crystal; case; method; remark; adsorption energy penalty vs. the clean surface (positive = weaker binding) [eV]
adsorbed N₂O on Ru(0001) with preadsorbed C₂H₅ at 4.9 per nm²; in-plane cell area 1.02 nm²; optB88-vdW//rev-vdW-DF2; "the same calculation in rev-vdW-DF2 missed its lab check on clean surfaces; an adsorbed state may be short-lived; the layer has a lower arrangement that the search missed; the search may have missed a lower arrangement of the layer"; -0.06